- adsorbate-free Mo (110) facet, surface Mo atom (bonded to 10 Mo, and to C and Ga of the adsorbate; 0.1 Å above the adsorbate-free surface's top heavy atom) beside reacted GaMe3 (split into CH3Ga (on Mo) and 2 × CH3 (on Mo)), coverage 0.89 × 10¹⁴ cm⁻²: r²SCAN on r²SCAN+rVV10 geometries (remark: other products may be lower) ground-state q_Bader(Mo) 0.20 e, Bader charge on Mo in the core-hole state, including the charge of the hole -0.25 e